Computed values

TaAsS (P21/c)
functional: r2SCAN
density of states within about 0.4 eV of the Fermi level: 0.521 states/eV per atom

La3GaIn2 (P4/mmm)
functional: BEEF-vdW
density of states within about 0.4 eV of the Fermi level: 0.814 states/eV per atom

Ti2NiPd5 (I4/mmm)
functional: PBEsol
density of states within about 0.4 eV of the Fermi level: 0.848 states/eV per atom
shear modulus (Hill average): 102.1 GPa
Young's modulus (Hill average): 263.3 GPa
highest zone-centre vibration of the computed cell: 265.4 cm⁻¹
energy of mixing from TiNi3 and TiPd3 in the Pm-3m structure: 27.27 meV/atom
Poisson's ratio (Hill average): 0.290

HfMoSi₄C₆ (Pmm2, no. 25)
functional: r2SCAN
density of states within about 0.4 eV of the Fermi level: 0.176 states/eV per atom

TaGa (P2₁/m, no. 11)
functional: HSE06
density of states within about 0.4 eV of the Fermi level: 0.195 states/eV per atom
highest zone-centre vibration of the computed cell: 304.7 cm⁻¹

V₉Ti₂Re (Cmmm, no. 65), biaxial ε_∥ = +1%, (010) plane
functional: HSE03
density of states within about 0.4 eV of the Fermi level: 1.148 states/eV per atom

TaV2C3 (P4/nmm), on the lattice of TaNb2C3
functional: HSE06
density of states within about 0.4 eV of the Fermi level: 0.462 states/eV per atom

Nb₄Se₇S (R3m, no. 160)
functional: r²SCAN+D3(BJ)-ATM
density of states within about 0.4 eV of the Fermi level: 0.661 states/eV per atom